[ωB97X] Li3AuSe2 (R-3c): calculated band gap E_g = 7.57 eV
[HSE06] NbRuCo2 (P4/mmm), +1.5% shear strain between [001] and [110]: calculated band gap E_g = 0.00 eV
[r²SCAN] Co3Si (Pm-3m): calculated band gap E_g = 0.00 eV [measured: Co3Si (phase not stated): band gap = 0 eV (metallic, no gap)]
[GW (G₀W₀@r²SCAN)] Ca2Y4SO7 (R3m), cell parameters taken from Ca2In4SO7: calculated band gap E_g = 5.41 eV
[DD-RSH-CAM] InAl3P2As2 (P-4m2), +2% uniaxial strain along [110]: calculated band gap E_g = 1.98 eV
[HISS+SOC] InAl3AsP3 (Amm2): calculated band gap E_g = 1.81 eV
[HSE06] Sc2InP (C2/m): calculated band gap E_g = 0.00 eV
[PBEsol] cubic perovskite SrSiO3: calculated band gap E_g = 2.98 eV
[DD-RSH-CAM] K2NaH2F (Cm), ε_biax = -2.4% in the (001) plane: calculated band gap E_g = 6.71 eV
[PBEsol+DMFT] Ti2PtPdGa2 (P-6m2), at 12 GPa: calculated band gap E_g = 0.00 eV
[HSE06] Zn4InGaO7 (P63/mmc), +3% uniaxial strain along [1-100], other dimensions held: calculated band gap E_g = 2.66 eV [measured: Zn4InGaO7 (amorphous): optical gap = 2.85 eV (298 K, nominal target composition, film Zn content differs, Tauc plot)]
[HSE06] CsLiTe (P-6m2): calculated band gap E_g = 2.86 eV
[PBE0] ordered Li3Sb0.5As0.5 (P4/mmm), superlattice with 1/1 periodicity: calculated band gap E_g = 2.04 eV
[OFR2] Ta2Cu (P21/m): calculated band gap E_g = 0.00 eV
[mBJ] Mg4Se3Te (Cm), +0.5% uniaxial strain along [010]: calculated band gap E_g = 3.25 eV
[r²SCAN] CuAl2-type Ta2Ni (I4/mcm), +3% biaxial strain in (001), no Poisson relaxation: calculated band gap E_g = 0.00 eV [measured: unstrained Ta2Ni (C16, I4/mcm): band gap = 0 eV (a metal, no gap)]
[GFN1-xTB (tight binding)] SnGe9Si2 (P3m1): calculated band gap E_g = 0.00 eV
[HSE06] rhombohedral KNbO3, uniaxially strained by -0.75% along [1-100]: calculated band gap E_g = 3.45 eV
[HSE06] Hf2CAs (P63/mmc): calculated band gap E_g = 0.00 eV
[r²SCAN] akimotoite (MgSiO3) (R-3), uniaxially strained by -1.5% along [1-100]: calculated band gap E_g = 7.21 eV [measured: unstrained MgSiO3 (enstatite, Pbca): band gap = 8.8 eV (300 K, normal-incidence specular reflectance)]
[DSH] Au2Ga2Se3S (Pm): calculated band gap E_g = 2.13 eV
[HISS] MgZrCuZn (F-43m): calculated band gap E_g = 0.00 eV
[HSE06+D3(BJ)] InGaSTe (P-3m1), ε_biax = -1.5% in the (0001) plane: calculated band gap E_g = 0.38 eV
[HSE06+D3(BJ)] MgBiSbF12 (P1), +3% biaxial strain in the (001) plane, other dimensions held: calculated band gap E_g = 5.26 eV
[r²SCAN+rVV10] C49 TiSi2 (Cmcm): calculated band gap E_g = 0.00 eV [measured: band gap = 0 eV (C49, metallic, no gap)]
[DSH] GeBi2Se4 (R-3m), at 1.5 GPa: calculated band gap E_g = 0.65 eV
[evGW0@r²SCAN] MgHgBe2Te4 (P3m1), cell parameters taken from CdHgBe2Te4: calculated band gap E_g = 1.85 eV
[PBEsol] Cu2ZnZrSe4 (I-42m), +1.5% shear strain between [001] and [100]: calculated band gap E_g = 0.78 eV
[HSE06] CdZn2S2Se (I-4m2), at 2 GPa: calculated band gap E_g = 2.54 eV
[LDA] CaZrHf2O7 (C2), ε_biax = -1% in the (001) plane: calculated band gap E_g = 4.49 eV
[DD-RSH-CAM] Mg2GeO4 (P-3m1): calculated band gap E_g = 7.72 eV [measured: Mg2GeO4 (spinel, Fd-3m): optical gap = 5.1 eV (film, spectroscopic ellipsometry)]
[r²SCAN] TaVSi2P2 (P4mm), cell parameters taken from TaVSi2As2: calculated band gap E_g = 0.00 eV